DFT results

formula	space group	method	remark	E_f [eV/atom]
MgCo2O4	Cmcm	PW91	doubtful: it includes the strain energy of another functional's geometry	-1.50
TaSiC2	P63mc	PBEsol	doubtful: it includes the strain energy of another functional's geometry	0.03
WTaSTe3	Pm	PBEsol	-	-0.36
Ba4HfZrPb2O12	I4/mmm	r2SCAN	-	-2.76
Sn2Ge6TeSSe6	Cm	LDA	-	-0.22
Ge4HfSn2SiO16	P1	r2SCAN	-	-2.02
SnHf2GeO8	P2	r2SCAN	-	-2.85
MgZnCl4	Pc	PBEsol	-	-1.48